Simulation summary

Within r2SCAN+rVV10 with HSE06 band edges, P42/mnm FeF2 (101) deposited on P212121 BaSiO3 (001) is found to have a valence band offset Ev(FeF2) − Ev(BaSiO3) of 2.68 eV and a conduction band offset Ec(FeF2) − Ec(BaSiO3) of -0.0727 eV.
I-42d AgAlTe2 (101) deposited on P63/m Sr3GaN3 (10-11) was studied in r2SCAN+rVV10 with HSE06 band edges, where its valence band offset Ev(AgAlTe2) − Ev(Sr3GaN3) equals -0.0299 eV and its conduction band offset Ec(AgAlTe2) − Ec(Sr3GaN3) equals 0.511 eV.
Within r2SCAN+rVV10 with HSE06 band edges, Pbam Pb3O4(100) on Fd-3m Ge(110) is found to have a valence band offset Ev(Pb3O4) − Ev(Ge) of -1.38 eV and a conduction band offset Ec(Pb3O4) − Ec(Ge) of -0.304 eV.
Pnnm RuSb2 (101) deposited on Fm-3m MgO (100) was studied in r2SCAN+rVV10 with HSE06 band edges, where its valence band offset Ev(RuSb2) − Ev(MgO) equals 3.16 eV and its conduction band offset Ec(RuSb2) − Ec(MgO) equals -3.01 eV.
Within r2SCAN+rVV10 with HSE06 band edges, Immm CsS (011) deposited on F-43m CdTe (110) is found to have a valence band offset Ev(CsS) − Ev(CdTe) of 1.25 eV and a conduction band offset Ec(CsS) − Ec(CdTe) of 2.67 eV.
Within r2SCAN+rVV10 with HSE06 band edges, I41/amd Mg2NF (001) deposited on F-43m InSb (100) is found to have a valence band offset Ev(Mg2NF) − Ev(InSb) of -1.80 eV and a conduction band offset Ec(Mg2NF) − Ec(InSb) of 1.78 eV.
Within r2SCAN+rVV10 with HSE06 band edges, Imma SiB3 (010) deposited on Pn-3m Cu2O (110) is found to have a valence band offset Ev(SiB3) − Ev(Cu2O) of -0.0388 eV and a conduction band offset Ec(SiB3) − Ec(Cu2O) of 0.198 eV.
Fm-3m Xe (110) deposited on I-42d CuInS2 (110) was studied in r2SCAN+rVV10 with HSE06 band edges, where its valence band offset Ev(Xe) − Ev(CuInS2) equals -2.65 eV and its conduction band offset Ec(Xe) − Ec(CuInS2) equals 3.13 eV.
Pbca HfO2 (010) deposited on Fd-3m Si (110) was studied in r2SCAN+rVV10 with HSE06 band edges, where its valence band offset Ev(HfO2) − Ev(Si) equals -4.31 eV and its conduction band offset Ec(HfO2) − Ec(Si) equals 0.584 eV. Measurements on the interface of Si with HfO2 find a valence band offset of 3 eV (Si's edge is the higher, ultrathin film on Si, angle-resolved photoelectron spectroscopy) and a conduction band offset of 1.5 eV (in size, film, XPS).
I-42d ZnSnP2 (110) deposited on Cmcm InBr (110) was studied in r2SCAN+rVV10 with HSE06 band edges, where its valence band offset Ev(ZnSnP2) − Ev(InBr) equals 0.167 eV and its conduction band offset Ec(ZnSnP2) − Ec(InBr) equals 0.578 eV.
Within r2SCAN+rVV10 with HSE06 band edges, Fm-3m AgBr (110) deposited on Im-3 IrP3 (110), fit 2 is found to have a valence band offset Ev(AgBr) − Ev(IrP3) of -1.87 eV and a conduction band offset Ec(AgBr) − Ec(IrP3) of -0.618 eV.
Within r2SCAN+rVV10 with HSE06 band edges, P-4m2 Si3Ge (112) [diamond structure (110)] deposited on F-43m ZnTe (110) is found to have a valence band offset Ev(Si3Ge) − Ev(ZnTe) of 0.971 eV and a conduction band offset Ec(Si3Ge) − Ec(ZnTe) of -0.238 eV.
Within r2SCAN+rVV10 with HSE06 band edges, I41/amd ZrSiO4 (100) deposited on P-6c2 BaTiSi3O9 (0001) is found to have a valence band offset Ev(ZrSiO4) − Ev(BaTiSi3O9) of -1.06 eV and a conduction band offset Ec(ZrSiO4) − Ec(BaTiSi3O9) of 0.364 eV.
R-3m Sb2Te3(0001) on Fm-3m SrS(100) was studied in r2SCAN+rVV10 with HSE06 band edges, where its valence band offset Ev(Sb2Te3) − Ev(SrS) equals 0.741 eV and its conduction band offset Ec(Sb2Te3) − Ec(SrS) equals -2.46 eV.
P-4m2 InGaAs2 (100) [zincblende (110)] deposited on I4/mmm Ba2SnO4 (001), fit 2 was studied in r2SCAN+rVV10 with HSE06 band edges, where its valence band offset Ev(InGaAs2) − Ev(Ba2SnO4) equals 2.21 eV and its conduction band offset Ec(InGaAs2) − Ec(Ba2SnO4) equals -1.66 eV.
R-3 ZnSnF6(11-20) on I41/amd ZrSiO4(110) was studied in r2SCAN+rVV10 with HSE06 band edges, where its valence band offset Ev(ZnSnF6) − Ev(ZrSiO4) equals -1.72 eV and its conduction band offset Ec(ZnSnF6) − Ec(ZrSiO4) equals -1.88 eV.
Fm-3m PbS (111) deposited on P-6m2 InSe (0001) was studied in r2SCAN+rVV10 with HSE06 band edges, where its valence band offset Ev(PbS) − Ev(InSe) equals 1.29 eV and its conduction band offset Ec(PbS) − Ec(InSe) equals 0.631 eV.
F-43m AlSb(110) on F-43m AlP(110) was studied in r2SCAN+rVV10 with HSE06 band edges, where its valence band offset Ev(AlSb) − Ev(AlP) equals 1.16 eV and its conduction band offset Ec(AlSb) − Ec(AlP) equals 0.450 eV.
Within r2SCAN+rVV10 with HSE06 band edges, Immm RbO (001) deposited on I-42d CuInS2 (101) is found to have a valence band offset Ev(RbO) − Ev(CuInS2) of 0.00501 eV and a conduction band offset Ec(RbO) − Ec(CuInS2) of 2.32 eV.
Within r2SCAN+rVV10 with HSE06 band edges, R-3m Sb2Te2Se (0001) deposited on Cmc21 ZrGeTe4 (010) is found to have a valence band offset Ev(Sb2Te2Se) − Ev(ZrGeTe4) of -0.0103 eV and a conduction band offset Ec(Sb2Te2Se) − Ec(ZrGeTe4) of -0.442 eV.
R-3m LiRhO2(10-14) on C2/m Ga2O3(100) was studied in r2SCAN+rVV10 with HSE06 band edges, where its valence band offset Ev(LiRhO2) − Ev(Ga2O3) equals 2.29 eV and its conduction band offset Ec(LiRhO2) − Ec(Ga2O3) equals 1.51 eV.
Within r2SCAN+rVV10 with HSE06 band edges, Pna21 ZnGeN2 (010) deposited on Fm-3m Ba2MgWO6 (111) is found to have a valence band offset Ev(ZnGeN2) − Ev(Ba2MgWO6) of 1.38 eV and a conduction band offset Ec(ZnGeN2) − Ec(Ba2MgWO6) of 0.359 eV.
F-43m InP(110) on F-43m TiPtSn(110) was studied in r2SCAN+rVV10 with HSE06 band edges, where its valence band offset Ev(InP) − Ev(TiPtSn) equals -1.11 eV and its conduction band offset Ec(InP) − Ec(TiPtSn) equals -0.937 eV.
Pnnm FeAs2 (001) deposited on P63/mmc MoTe2 (0001) was studied in r2SCAN+rVV10 with HSE06 band edges, where its valence band offset Ev(FeAs2) − Ev(MoTe2) equals 0.242 eV and its conduction band offset Ec(FeAs2) − Ec(MoTe2) equals 0.357 eV.